CsKFCl (space group #123) by PET-MAD-S 1.6 (machine-learned potential) -> ΔH_f -2.42 eV atom⁻¹